DFT results

crystal; symmetry; functional; remark; result
Zr3Cu4Si4; Immm; r²SCAN; -; ρλ product along the least favorable axis 20.5 ×10⁻¹⁶ Ω m²
orthorhombic V-Cr-Ru compound V4CrRu; Cmmm, orthorhombic; r²SCAN; -; "per-atom electron population of the occupied V(3d) states 3.9; vanadium 3d band centre (filled states only, Fermi level at zero) -1.79 eV; per-atom electron population of the occupied Cr(3d) states 5.3; chromium 3d band centre (filled states only, Fermi level at zero) -1.54 eV; per-atom electron population of the occupied Ru(4d) states 7.3; ruthenium 4d band centre (filled states only, Fermi level at zero) -3.41 eV"
cubic Rb3(SeO4)F; P-43m, cubic; r2SCAN shifted to the HSE06 gap; -; "static index of refraction (electronic only) 1.53; electronic contribution to the dielectric constant 2.33; refractive index at 589 nm 1.54; νd 63; photon energy at which the direct absorption coefficient reaches 1 μm⁻¹ 6.54 eV; theoretical absorption threshold measured from the band-gap energy 0.52 eV"
tetragonal Ti-Mn-Ir compound TiMnIr2; P4/mmm, tetragonal; r²SCAN; -; "imaginary part of the interband dielectric function at 3 eV 29; imaginary part of the interband dielectric function at 5 eV 11"
rhombohedral Ag-Ga-Al compound AgGaAl2; R-3m, rhombohedral; r²SCAN; -; "imaginary part of the interband dielectric function at 0.5 eV 65; imaginary part of the interband dielectric function at 0.75 eV 67; imaginary part of the interband dielectric function at 1 eV 57; imaginary part of the interband dielectric function at 1.25 eV 34; imaginary part of the interband dielectric function at 1.5 eV 27; imaginary part of the interband dielectric function at 2 eV 36"
orthorhombic Ba(H2PO2)2; Ccce, orthorhombic; r2SCAN+rVV10; -; "Bader volume averaged over Ba sites 24.1 Å3; Bader volume averaged over H sites 9.9 Å3; Bader volume averaged over P sites 4.8 Å3; Bader volume averaged over O sites 17.4 Å3"
Zr3FeIr2; Cmmm; r²SCAN; -; "Zr spin moment magnitude (with SOC) 0.16 μ_B; Fe spin moment magnitude (with SOC) 2.02 μ_B; total spin magnetization with SOC 1.57 μB per formula unit"
BaMg4In2; R-3m; r²SCAN; -; "volume-normalised absorption cross-section of a small spherical particle in water over 400–700 nm 13 μm²/μm³; volume-normalised absorption cross-section of a small spherical particle in water over 700–1350 nm 4.0 μm²/μm³"
Ni2RhCuN; P4/mmm; r²SCAN; -; "Ni local moment 0.13 μ_B; Rh local moment 0.05 μ_B; N local moment 0.04 μ_B"
orthorhombic Y-Zn-Ga compound Y3Zn2Ga9; Immm, orthorhombic; r²SCAN; -; "Y-4d N(EF) per eV per Y atom 0.40; Zn-3d N(EF) per eV per Zn atom 0.010; Ga-4s N(EF) per eV per Ga atom 0.039; Ga-4p N(EF) per eV per Ga atom 0.15"
monoclinic cesium silver yttrium chloride (CsAgYCl6); C2, monoclinic; r2SCAN+rVV10; -; "Ag–Cl nearest-neighbor distance 2.46 Å; Y–Cl nearest-neighbor distance 2.57 Å; Cs–Cl nearest-neighbor distance 3.41 Å"
orthorhombic rubidium lanthanum oxide (Rb5LaO4); Pmmn, orthorhombic; r2SCAN+rVV10; -; theoretical smallest direct gap 1.77 eV
rhombohedral magnesium gallium sulfide (MgGa2S4); R-3m, rhombohedral; HSE; -; "theoretical smallest direct gap 2.29 eV; theoretical fundamental gap including spin–orbit effects 2.26 eV"
K4BiPu3O12; I4/mmm; r²SCAN; -; theoretical fundamental gap including spin–orbit effects 0.00 eV
La2AgZn4Ge3; P-4m2; r²SCAN; metallic, and in good metals electrons carry most of the heat; "Pugh ratio (K/G) 1.99; P-wave velocity VP 4.37 km/s; vt 2.40 km/s; average sound velocity 2.67 km/s; ΘD 294 K; minimum lattice thermal conductivity κ_min 0.70 W/mK"
hexagonal Sr-Au-Zn compound Sr2Au3Zn6; P-62m, hexagonal; r²SCAN; -; "⟨q_Bader⟩(Sr) 1.43 e; ⟨q_Bader⟩(Au) -1.16 e; ⟨q_Bader⟩(Zn) 0.10 e"